{"formula": "Sn2Pt2Sc", "sg": "P21/m", "xc": "DFT-r2SCAN", "density of states at the Fermi level [per eV per atom]": 0.36}
{"formula": "D019 Mn3Ga", "sg": "P63/mmc", "xc": "DFT-r2SCAN", "density of states at the Fermi level [per eV per atom]": 0.59}